First-principles data

r2SCAN+U gives Li11Mn2Rh4Ir3O20 [P-1] (remark: the magnetic order is undecided) a largest atomic moment of 3.42 μB, a magnetisation of 0.19 T, a size of the spin polarisation at Fermi level of 97 % and a lead of parallel spins over the best other order of 1.2 meV per magnetic atom.